{"formula": "zinc-blende CdTe", "sg": "F-43m", "case": "vacancy of Te next to a vacancy of Te, in its lowest form at each charge", "xc": "DD-r2SCAN", "remark": "the pair may not be bound; not checked against measurements", "relaxation volume (charge +4, Fermi level at the valence band top) [Å³]": 84.3, "relaxation volume (charge +4, Fermi level at the conduction band bottom) [Å³]": 138.0, "slope of the formation energy with tensile biaxial strain in the (001) plane (charge +4, Fermi level at the valence band top, minimum over orientations) [meV/%]": -149, "slope of the formation energy with tensile biaxial strain in the (001) plane (charge +4, Fermi level at the valence band top, maximum over orientations) [meV/%]": -138, "slope of the formation energy with tensile strain under uniaxial stress along [110] (charge +4, Fermi level at the valence band top, minimum over orientations) [meV/%]": -74, "slope of the formation energy with tensile strain under uniaxial stress along [110] (charge +4, Fermi level at the valence band top, maximum over orientations) [meV/%]": -65}
{"formula": "zinc blende ZnTe", "case": "missing zinc atom, spin magnetic moments of 1 and 0 μB in charge states -1 and -2, respectively", "xc": "HSE06 hybrid DFT", "transition level above valence band (-1/-2) [eV]": 0.46, "transition level below conduction band (-1/-2) [eV]": 1.79}